First-principles data

tetragonal Hf0.5Zr0.5O2 in P42/nmc with non-compensating O vacancies at 3.12% of the O sites, epitaxially strained to the (001) plane of the polar phase at 0% biaxial strain, in its own lowest-energy orientation, single Hf16Zr16O62 SQS
functional: r²SCAN+rVV10
remark: not checked against measurements
short lattice constant of the pseudocubic cell: 5.041 Å
middle pseudocubic lattice parameter: 5.054 Å
longest pseudocubic axis: 5.247 Å

reaction Co(CH2CHCH2)(CO)3(g) + 2 SiH4(g) → CoSi2(s) + CH3CHCH2(g) + 3 CO(g) + 7/2 H2(g)
functional: ωB97M(2) with measured sublimation enthalpies and rev-vdW-DF2's formation energy of the solid
remark: the same calculation in ωB97M-V missed its lab check
reaction enthalpy ΔH at T = 298 K: 1.55 eV

elementary step SiCl2(CH3)2* + * → SiCl(CH3)2* + Cl* on Cu(111)
functional: harmonic transition-state theory on optB88-vdW//rev-vdW-DF2
remark: the same calculation in rev-vdW-DF2 missed its lab check on barriers
log₁₀ of the forward rate constant kf (s⁻¹) at 200 °C: 2.6
log₁₀ of the forward rate constant kf (s⁻¹) at 300 °C: 4.3
log₁₀ of the forward rate constant kf (s⁻¹) at 400 °C: 5.5
log10 of the site-normalized backward rate constant in s⁻¹ at unit coverages, 300 °C: 2.4
log10 of the reaction probability per gas-surface collision at 300 °C: -7.3

GeSi3 (P-4m2), Mn_Si, ordered alloy, 2g site coordinated by 2 Si and 2 Ge, mean distance 2.38 Å
functional: DD-RSH-CAM
remark: this method missed its lab check
q_min (lowest stable charge state): -1 e

amorphous In-Ga-Zn-O (In:Ga:Zn = 4:1:1), O atom (bonded to 4 In; 3.12 Å from the defect) at an O vacancy holding one H (charge -1; as H on metal; the missing O was bonded to 2 In and 1 Ga; nearest metals In at 1.7 Å, In at 1.8 Å, In at 2.1 Å, In at 3.0 Å and In at 3.6 Å)
functional: DFT-r2SCAN
remark: such values missed their lab check; a learned potential made the glass; it may ionize in a larger cell; metals trap two of the electrons, and in HSE06 such forms are almost never as stable as charge +1
¹⁷O quadrupolar coupling constant C_Q: -3.02 MHz
asymmetry parameter of the nuclear quadrupole interaction: 0.51

amorphous In-Ga-Zn oxide (In:Ga:Zn = 2:1:1), metal atom (of those within 4 Å) whose 1s level changes most at interstitial H (charge +1)
functional: r²SCAN ΔSCF
remark: not checked against measurements; a learned potential made the glass
1σ scatter in ΔEB(Ga 2p) over 4 sites where the atom is Ga: 0.20 eV

alpha-aluminum(III) oxide (R-3c), V_Al-Be_Al complex, lowest-energy state along the hop path
functional: DFT-HSE06
remark: the pair may not be bound; a rival form or path lies close; not checked against measurements
defect relaxation volume in charge state -4 at EF = E_VBM: 7.2 Å³
ΔV_rel (q = -4, EF = EC): -25.6 Å³

GeS2 in the amorphous state, reaction S-S + HF → S-F + H-S of one molecule with one S-S bond, at one 2.05 Å bond picked as typical, with the attacked S bonded to 1 S and 1 Ge, and the leaving S to 2 S at an angle of 107° to the bond
functional: transition-state theory on r²SCAN+rVV10
remark: not checked against measurements; a learned potential made the glass; other bonds change too; the highest of 2 saddles; a higher saddle may lie on the way; no tunnelling or back reaction
log10 prefactor (s⁻¹, incl. ZPE term, 25 °C): 14.0
log10 of the rate constant in s⁻¹ from the pre-reaction complex at 400 °C: -6.6
log₁₀ of the pseudo-first-order rate constant per bond in s⁻¹, in equilibrium with gas at 1 bar and 400 °C: -10.5
log10 prefactor (s⁻¹, incl. ZPE term, 400 °C): 13.1
log10 of the rate constant in s⁻¹ from the pre-reaction complex at 900 °C: 1.5
log₁₀ of the pseudo-first-order rate constant per bond in s⁻¹, in equilibrium with gas at 1 bar and 900 °C: -3.2

clean Ru(0001), reaction Ru(tmm)(CO)3 → C7H5O3Ru* + H* (by C-H scission; Ru(tmm)(CO)3 = tricarbonyl(trimethylenemethane)ruthenium) at a full inhibitor layer of pivalic acid (bound by tBuCOOH → C5H9O2* + ½ H2; 3.8 per nm²), less one molecule per cell,, A = 1.57 nm² per cell
functional: r²SCAN+rVV10
remark: not checked against measurements; the inhibitors move aside, over an unknown barrier; the top may be a constrained point on the way into the layer
transition-state energy relative to the separated reactants: -0.14 eV
ΔETS, inhibited minus uninhibited surface, each at its best site: 3.49 eV

amorphous HfO2 with 6.7 OH/nm², reaction O-H* + PH2(tBu) → O-PH(tBu)* + H2 (PH2(tBu) = (tert-butyl)phosphine), A = 1.19 nm² per cell
functional: optB88-vdW//r²SCAN+rVV10
remark: not checked against measurements; one patch of a glass that a learned potential made
net reaction energy with reactants and products at infinite separation and the surface annealed: -0.64 eV

CH2C(O)CHC(CH2)O adsorbed on the Co (0001) facet
functional: rev-vdW-DF2
remark: this method missed its lab check
formation energy referenced to gas-phase CH4, H2O and H2: 4.86 eV

a-In-Zn-O (cation ratio In:Zn = 1:3), Zn atom (bonded to 4 O at 1.88 to 2.12 Å), defect-free quenched configuration #3
functional: r²SCAN with semicore states
remark: such values missed their lab check; a learned potential made the glass
zinc-67 quadrupolar coupling C_Q: 36.5 MHz

amorphous InGaZnO4 of low density (5.24 g/cm³), O atom (bonded to 1 In and 2 Ga at 1.84 to 2.10 Å), defect-free, quenched sample 5
functional: DFT-r2SCAN
remark: such values missed their lab check; a learned potential made the glass
¹⁷O quadrupolar coupling constant C_Q: 5.38 MHz
asymmetry parameter of the nuclear quadrupole interaction: 0.08

reactant complex of the gas-phase protolysis Si(CH3)3(N(CH3)2) + HCl → SiCl(CH3)3 + HN(CH3)2, spin singlet
functional: PBE0-D3(BJ)//ωB97X-D3(BJ)
remark: not checked against measurements
H − H(separated reactants) at 298 K: -59.1 kJ/mol

silanol-terminated SiO2 (α-cristobalite, (101) face) with 4.9 single ≡Si–OH sites per nm², surface O atom (bonded to Si, and to Hf of the adsorbate; 0.2 Å below the adsorbate-free surface's top heavy atom) beside the adsorbed product of the step O-Hf(C5H5)(NMe2)2* + O3 → O-Hf(C5H5)(NMe2)(NMeCH2-OOOH)* (earlier: HfCp(NMe2)3 binds at O-H and loses NMe2 as HNMe2), adsorbed at a surface density of 0.61 × 10¹⁴ per cm²
functional: HSE06 ΔSCF on r²SCAN+rVV10 geometries
remark: its lab check passed, but had no case like this; the product may have lower forms
BE(O 1s) relative to E_vac of the surface prior to adsorption (single-line experimental calibration): 536.64 eV
ΔBE(O 1s) vs. the substrate peak: -1.31 eV

amorphous TiO2 with 4.1 OH per nm², reaction O-H* + Ru(EtCp)2 → O-Ru(EtCp)* + EtCpH (Ru(EtCp)2 = bis(ethylcyclopentadienyl)ruthenium) at a full inhibitor layer of acetic acid (bound by AcOH + OH* → C2H3O2* + H2O; 4.1 per nm²), less one molecule per cell,, 1.46 nm² cell, gas at 10 Pa
functional: transition-state theory on HSE06-D3(BJ)//r²SCAN+rVV10
remark: not checked against measurements; one patch of a glass that a learned potential made; the separated products may be too high; with estimated vibrations
Arrhenius activation energy for desorption of the gaseous product at 250 °C: 1.81 eV
log10 k in s⁻¹ for the product desorption step at 250 °C: 0.8

gas-phase reaction Ti(nPr)Cl3 → TiCl3 + nPr
functional: a collision-limit estimate on r²SCAN-D4//PBE0-D3(BJ)
remark: not checked against measurements
log10 of an upper bound on the high-pressure rate constant in s⁻¹ at 200 °C: -4.1
log10 of an upper bound on the high-pressure rate constant in s⁻¹ at 300 °C: 0.0
log10 of an upper bound on the high-pressure rate constant in s⁻¹ at 400 °C: 2.9

gaseous BCl2(O2CH), name: dichloro(formato)borane
functional: binary-encounter-Bethe (BEB) theory on Hartree-Fock orbitals with an ωB97M-V threshold
remark: not checked against measurements
maximum total EI cross section: 11.3 Å²
electron energy at the peak of the ionisation cross section: 84 eV

periodic stack of TiO2 and SnO2 (101) layers sharing one rutile lattice, 2/1 cation-layer period, stress-free, P21/c symmetry, axes of the parent rutile cell
functional: DFT (LDA)
remark: the same calculation in r2SCAN+rVV10 missed its lab check; the rutile cell can't hold a distortion that may lower it; undoped rutile TiO2 comes out much too soft
frequency of the soft mode polarized along a: 160 cm⁻¹
soft-mode wavenumber along b: 122 cm⁻¹
soft phonon frequency for polarization along c: 119 cm⁻¹
soft-mode fraction of the ionic dielectric constant along a: 0.43
fraction of the b-axis ionic permittivity due to the soft mode: 0.59
relative contribution of the soft mode to the lattice dielectric constant along c: 0.10

Pt (platinum) (Fm-3m), under (110)[001] shear, all other stress components relaxed
functional: DFT-r2SCAN
remark: a lower, probably false magnetic state was set aside
shear-induced dilatation at 1.4% shear strain: 0.0 %
shear-induced dilatation at 3.5% shear strain: 0.1 %

wurtzite AlN with Mg on 8.33% of the cation sites and Si on 8.33% of the cation sites, (0001) film at -1% biaxial strain, one quasi-random Al40Mg4Si4N48 cell
functional: r²SCAN+rVV10
remark: not checked against measurements
a: 3.078 Å
cell parameter c: 5.011 Å

amorphous phosphosilicate with a 1:8 phosphorus-to-silicon atom ratio (represented by Si32P4O74), one CO molecule, guest in the most stable position of one cell, its centre 3.05 Å from the nearest atom of the empty glass, nearest guest–host pair O–O at 3.08 Å
functional: PBE0-D3(BJ) on r²SCAN+rVV10 geometries
remark: not checked against measurements; the glass is a bond-switching model
insertion energy (from the gas phase, negative when bound): -0.30 eV

gas-phase reaction [La(nPr)3]2 → 2 La(nPr)3
functional: ωB97M-V//PBE0-D3(BJ)
remark: not checked against measurements
298 K dissociation enthalpy: 188.6 kJ/mol
reaction Gibbs free energy at 298 K and 1 bar: 131 kJ/mol
reaction Gibbs free energy at 500 K and 1 bar: 91 kJ/mol
reaction Gibbs free energy at 700 K and 1 bar: 52 kJ/mol

gaseous HfCpBr3⁺, doublet, cation of: tribromo(cyclopentadienyl)hafnium
functional: ωB97X-D3(BJ)
length of the shortest bond between central Hf and ligand C: 2.541 Å
longest Hf–C distance from the central atom to a ligand: 2.608 Å
length of the shortest bond between central Hf and ligand Br: 2.439 Å
longest Hf–Br distance from the central atom to a ligand: 2.461 Å
minimum bond angle θ(Br–Hf–Br): 108 degrees
widest Br–Hf–Br angle: 110 degrees